Computed values

| crystal | symmetry | case | theory | remark | result |
|---|---|---|---|---|---|
| ordered KTlSe₁.₅S₀.₅ | Fmm2 | - | PET-OMAD-S (machine-learned potential) | - | transverse speed of sound in a polycrystal 1.359 km/s; elastic Debye temperature 149.2 K |
| RuRh2Pt | I-4m2 | - | DFT-r2SCAN | - | lattice constant a 3.816 Å; lattice constant c 7.703 Å; density 14.86 g/cm³; mean distance to the nearest neighbour 2.698 Å |
| Ni5Al3 | Cmmm | - | optB88-vdW | - | volume 11.8 Å³/atom |
| ordered Rb₀.₅Li₀.₅GaS₂ | I4̄ | - | DFT-HSE06 | - | calculated band gap 3.58 eV |
| Hf2TaSe4Te2 | P3m1 | -1% uniaxial strain along [1-100] | rVV10 | without LO-TO splitting | highest zone-center phonon frequency 220 cm-1 |
| Cl | P21/c | at 3 GPa | GW (G0W0@r2SCAN) | - | calculated smallest direct gap 4.393 eV |
| RuRh4Ti5 | P4/mmm | - | DFT-HSE06 | - | formation energy -0.90 eV/atom |
| MnRuP₄ | P2/m | - | SevenNet-l3i5 (machine-learned potential) | - | volume 14.1 Å³/atom |